Calculated properties

Q: What does r2SCAN-L give for tetragonal Ru2CoPt4Cu [P4/mmm] ((001) plane strained biaxially by -1.5%)?
A: The density of states within about 0.2 eV of the Fermi energy is 0.940 states/eV per atom, the spin polarization near the Fermi level is -17.54 % and the highest spin moment of any atom is 1.977 μ_B.

Q: What does DFT-HSE06 give for ScB3N4 [Amm2] (Ima2 order) (remark: doubtful: a label or description may not fit the structure that was computed)?
A: The imaginary part of the refractive index at 193 nm is 0.935.